OH adsorbed on TiN(111) with a full monolayer of NH at the next N lattice sites, adsorbed as the whole molecule, 1.08 per square nanometre by r2SCAN+rVV10 (remark: an idealized termination; a bond of the surface opens) -> Bader charge on the adsorbate (net, positive for electron loss) -0.62 e, work function change upon adsorption 0.01 eV, absolute Hirshfeld spin moment of the adsorbate 0.00 μB
O3 on the bare cobalt (0001) surface, adsorbed as the whole molecule, 1.19 per square nanometre by r2SCAN+rVV10 (remark: at best metastable, as a reacted form is lower in r2SCAN+rVV10) -> Bader charge on the adsorbate (net, positive for electron loss) -0.92 e, work function change upon adsorption 0.42 eV, absolute Hirshfeld spin moment of the adsorbate 0.57 μB
adsorbed N2H4 on clean AlN(10-10), adsorbed as the whole molecule, 1.08 per square nanometre by r2SCAN+rVV10 -> Bader charge on the adsorbate (net, positive for electron loss) -0.12 e, VL shift upon adsorption -1.38 eV
NHCHCHN adsorbed on Al/Ni-terminated NiAl(110) by rev-vdW-DF2 -> Bader charge on the adsorbate (net) -1.66 e, adsorption-induced work function shift Δφ for a surface area of 0.94 nm² per adsorbate -0.68 eV, highest unscaled harmonic adsorbate frequency ω_max 3471 cm^-1
CH2C(CH2)CH2O on Ru(0001) by rev-vdW-DF2 -> Bader charge on the adsorbate (net) -0.92 e, adsorption-induced work function shift Δφ for a surface area of 1.02 nm² per adsorbate -0.88 eV, highest unscaled harmonic adsorbate frequency ω_max 2953 cm^-1
InMe3 adsorbed on bare bixbyite In2O3(111), coverage 0.56 per nm², intact by r2SCAN+rVV10 (remark: at best metastable, as a reacted form is lower in r2SCAN+rVV10) -> Bader charge on the adsorbate (net, positive for electron loss) 0.11 e, VL shift upon adsorption -0.30 eV
acetone adsorbed on dried amorphous SiO2, with strained, exposed Si and 1.4 free OH per nm², coverage 0.69 per nm², intact by r2SCAN+rVV10 (remark: one small patch, and a learned potential made the glass; the surface is metastable, as it has a lower form; at best metastable, as a reacted form is lower in r2SCAN+rVV10) -> Bader charge on the adsorbate (net, positive for electron loss) 0.04 e, VL shift upon adsorption -1.26 eV
pyridine adsorbed on Si0.5Ge0.5(100)-(2×1), with one Cl on each dimer atom, adsorbed as the whole molecule, 0.82 per square nanometre by r2SCAN+rVV10 (remark: one random arrangement of the alloy; a bond of the surface opens) -> Bader charge on the adsorbate (net, positive for electron loss) 0.19 e, VL shift upon adsorption -1.47 eV
Ta(HCl)(NH2)Cl(ads) on nitrogen-terminated ε-TaN(10-11) by rev-vdW-DF2 (remark: some starts fell apart, so it may be short-lived) -> Bader charge on the adsorbate (net) 0.47 e, adsorption-induced work function shift Δφ for a surface area of 1.12 nm² per adsorbate -0.21 eV, highest unscaled harmonic adsorbate frequency ω_max 3418 cm^-1
CCCC(C)O adspecies on the Al termination of CuAl2(001) (theta phase) by rev-vdW-DF2 (remark: the surface itself rearranges) -> Bader charge on the adsorbate (net) -4.47 e, adsorption-induced work function shift Δφ for a surface area of 1.46 nm² per adsorbate 0.50 eV, highest unscaled harmonic adsorbate frequency ω_max 1913 cm^-1
AlH2 on W(110) by rev-vdW-DF2 (remark: some starts fell apart, so it may be short-lived) -> Bader charge on the adsorbate (net) 0.22 e, adsorption-induced work function shift Δφ for a surface area of 1.14 nm² per adsorbate 0.09 eV, highest unscaled harmonic adsorbate frequency ω_max 1875 cm^-1
SiMe3(NMe2) adsorbed on bare Si(100), with buckled dimers (p(2×2)), adsorbed as the whole molecule, 0.85 per square nanometre by r2SCAN+rVV10 -> Bader charge on the adsorbate (net, positive for electron loss) -0.06 e, VL shift upon adsorption -1.41 eV